DFT results

Sr<sub>2</sub>IrSiC<sub>6</sub> (P-6m2, hexagonal) was studied in r2SCAN, where its total magnetic moment per atom equals 0.0 Bohr magnetons per atom.

Be4B (P4/mcc) was studied in r2SCAN+rVV10, where its density ρ equals 1.88 g/cc, its cohesive energy (E<sub>coh</sub>) equals 4.14 eV per atom and its DOS at the Fermi level equals 0.136 per eV per atom. Experiment gives Be4B (P4/nmm) a density of 2.1 g/cm³ (pycnometry).

Within PET-OMat, Reuss's bound at 300 K, on a structure that the potential relaxed and DFT didn't, TbLuW<sub>2</sub>C<sub>3</sub> (Cm, monoclinic) is found to have a K<sub>R</sub> (300 K, MLIP) of 162.4 GPa.

Within r2SCAN, Li<sub>2</sub>PdAu (P4/mmm, tetragonal) is found to have a formation energy per atom of -0.5 eV per atom.

Within r2SCAN+rVV10, LiAlF<sub>4</sub> (I-4, tetragonal) is found to have an ε(0) of 2.

BaPb2Bi2Sb2 (R-3m) was studied in r2SCAN, where its density ρ equals 7.74 g/cc, its energy above the lowest-energy combination of other phases equals 3 meV per atom, its cohesive energy (E<sub>coh</sub>) equals 2.91 eV per atom and its DOS at the Fermi level equals 0.03 per eV per atom.

KNa<sub>2</sub>Li<sub>2</sub>Bi<sub>4</sub> (P4/mmm, tetragonal) was studied in r2SCAN+rVV10, where its total magnetic moment per atom equals 0.0 Bohr magnetons per atom.

Ni3O4 (Cmmm) was studied in r2SCAN, where its largest atom-resolved magnetic moment equals 1.58 μ_B, its J<sub>s</sub> equals 0.00 T and its energetic preference for ferromagnetism over the lowest-lying alternative ordering equals -168.8 meV per magnetic atom.